With r2SCAN+D4, we obtain for orthorhombic TeF4 (space group #19) a highest Γ-point phonon frequency without LO–TO splitting of 674 1/cm, a ν (strongest Raman line) of 641 1/cm and a fraction of the total integrated Raman intensity in the strongest peak of 30 %.

With r2SCAN, we obtain for Cu2Ga2Se3S (space group C2) a cell volume per atom of 21.0 Å³/atom.

Calculations on trigonal Ba3FeNb2O9 (space group #164) with HSE06 yield a phonon mean free path at 50% cumulative lattice thermal conductivity at room temperature (BTE, HSE06) of 21.3 nm and a relative weight of the four-phonon channel in the scattering of phonons that carry heat, from HSE06-based Boltzmann transport at room temperature of 3.5 %.

Calculations on a (017)-oriented orthorhombic La3Ag2Zn2Si4 surface (space group #71) with r2SCAN yield a surface energy σ of 1.12 J/m².

Calculations on monoclinic Sc5Se2 (space group #15) with r2SCAN yield a cell volume per atom of 22.0 Å³/atom.

With r2SCAN, we obtain for orthorhombic ZrAl2 (space group #65) a bulk modulus B of 109 GPa.

Calculations on orthorhombic Sr3Cd11 (space group #71) with r2SCAN yield a formation energy of -0.31 eV atom⁻¹.

With BSE on r2SCAN, we obtain for monoclinic CdMoO2(PO4) (space group #14) (element: O, site: O3) a BSE core-exciton binding energy of the first O K-edge peak of 2.7 eV and an O K-edge XLD of 4.09 Mb.